Simulation summary

We ran r2SCAN+rVV10 on an AcIn(211) slab [Pm-3m] and found that its work function Φ is 2.95 eV.